Computed values

interstitial N2 molecule in a-InGaZnO of composition In:Ga:Zn = 1:1:4, n-type limit with EF at the CBM, vs. N2 gas by DFT (r2SCAN) (remark: a learned potential made the glass; not checked against measurements; without dispersion) -> s.d. of the q = 0 defect formation energy (DFE) among sites next to voids 0.28 eV